Simulation summary

Compound & Space group & Functional & Remark & Volume [Å³/atom] \\
\hline
rubidium lithium zirconium telluride Rb$_2$Li$_2$ZrTe$_4$ & C222, no. 21 & CAM-B3LYP & - & 38 \\
Ti-Ru compound Ti$_{15}$Ru & Pm-3m, no. 221 & PBEsol & - & 16 \\
CuP$_2$S$_6$V & P2/c, no. 13 & r2SCAN+D3(BJ) & not the ground state & 19 \\
CsRbLi2Te2 & P4mm & ωB97X & - & 35 \\